Calculated properties

Compound	Space group	Functional	Result	expt.
Ni1 Sb1 Y1	F4̄3m	r2SCAN+rVV10	crystal density 7.13 g/cm3; energy relative to competing phases -60 meV atom⁻¹; cohesion energy 5.01 eV/atom	-
Cd1 In1 Pt1	R3̄m	PBE	crystal density 10.39 g/cm3; energy relative to competing phases 31 meV atom⁻¹; cohesion energy 3.23 eV/atom; total density of states (TDOS) at EF 0.42 per eV per atom	-
NaLi2	Fd-3m	r²SCAN	crystal density 0.75 g/cm3; energy relative to competing phases 38 meV atom⁻¹; cohesion energy 1.37 eV/atom; total density of states (TDOS) at EF 0.44 per eV per atom	-
Hf1 Rb1 S2	P6₃/mmc	r2SCAN+rVV10	crystal density 5.98 g/cm3; energy relative to competing phases 52 meV atom⁻¹; cohesion energy 5.10 eV/atom; total density of states (TDOS) at EF 0.34 per eV per atom	-
Au1 Ca2 Pb1	P4/mmm	r²SCAN	crystal density 7.60 g/cm3; energy relative to competing phases 10 meV atom⁻¹; cohesion energy 3.35 eV/atom; total density of states (TDOS) at EF 0.45 per eV per atom	-
Tl3SeCl	R3c	r2SCAN+rVV10	crystal density 7.19 g/cm3; cohesion energy 2.79 eV/atom	-
RhTe (rhodium monotelluride)	Fm3̄m	r²SCAN	crystal density 9.47 g/cm3; cohesion energy 3.96 eV/atom; total density of states (TDOS) at EF 0.83 per eV per atom	-
cubic spinel zinc germanate	-	r²SCAN	crystal density 6.15 g/cm3; energy relative to competing phases 44 meV atom⁻¹; cohesion energy 4.31 eV/atom	Zn2GeO4 (R-3): density = 4.823 g/cm³
Cu1 H1 P1	P4/nmm	PBEsol	crystal density 4.04 g/cm3; total density of states (TDOS) at EF 0.26 per eV per atom	-
Ac1 P3 Pa2 Pt3	P6̄m2	r²SCAN	crystal density 12.42 g/cm3; energy relative to competing phases 8 meV atom⁻¹; cohesion energy 6.15 eV/atom; total density of states (TDOS) at EF 0.48 per eV per atom	-
Ba2BiTaO6	R-3	r²SCAN	crystal density 8.00 g/cm3; energy relative to competing phases 10 meV atom⁻¹; cohesion energy 5.91 eV/atom	-
Ba1 Bi1 Ge1 Mg1	I4/mmm	r2SCAN+rVV10	crystal density 5.96 g/cm3; energy relative to competing phases 188 meV atom⁻¹; cohesion energy 3.21 eV/atom; total density of states (TDOS) at EF 0.64 per eV per atom	-
Pt2 Si1 Y1	Pnma	PBE	crystal density 11.89 g/cm3; energy relative to competing phases -11 meV atom⁻¹; cohesion energy 6.12 eV/atom; total density of states (TDOS) at EF 0.41 per eV per atom	-
CsK2AuO2	Pnnm	r²SCAN	crystal density 4.96 g/cm3; energy relative to competing phases 11 meV atom⁻¹; cohesion energy 3.07 eV/atom	-
Al1 Na1 P2 S6	Fdd2	r²SCAN	crystal density 2.13 g/cm3; energy relative to competing phases 16 meV atom⁻¹; cohesion energy 3.68 eV/atom	-
Ca1 Mg3 N4 Si1	I4₁/a	r²SCAN	crystal density 3.02 g/cm3; energy relative to competing phases -31 meV atom⁻¹; cohesion energy 4.65 eV/atom	-
F2 O3 Si2	Fdd2	r2SCAN+rVV10	crystal density 2.39 g/cm3; cohesion energy 6.02 eV/atom	-
LiB2C2	Pmm2	r²SCAN	crystal density 1.94 g/cm3; cohesion energy 5.92 eV/atom; total density of states (TDOS) at EF 0.25 per eV per atom	-
BN	P63mc	optB86b-vdW	crystal density 2.31 g/cm3	BN (zincblende, F-43m): density = 3.45 g/cm³ (experimental, not X-ray)
Hg11 Sr3 Te2	R3̄m	r2SCAN+rVV10	crystal density 10.07 g/cm3; energy relative to competing phases 32 meV atom⁻¹; cohesion energy 1.80 eV/atom; total density of states (TDOS) at EF 0.25 per eV per atom	-
NaNiH3	Pm-3m	r²SCAN	crystal density 3.60 g/cm3; energy relative to competing phases -6 meV atom⁻¹; cohesion energy 2.78 eV/atom	-
OsP₄ (osmium tetraphosphide)	C2/m	r²SCAN	crystal density 5.68 g/cm3; energy relative to competing phases 486 meV atom⁻¹; cohesion energy 4.31 eV/atom; total density of states (TDOS) at EF 0.10 per eV per atom	OsP4 (r (CdP4 type), P21/c): density = 6.78 g/cm³ (298 K, X-ray density)
ZrI₃ (zirconium triiodide)	P6₃/mcm	r2SCAN+D4	crystal density 5.00 g/cm3; energy relative to competing phases 7 meV atom⁻¹	density = 5.18 g/cm³ (hexagonal)
Sb1 Sc2	P4/nmm	r²SCAN	crystal density 5.04 g/cm3; energy relative to competing phases -31 meV atom⁻¹; cohesion energy 4.43 eV/atom; total density of states (TDOS) at EF 0.62 per eV per atom	-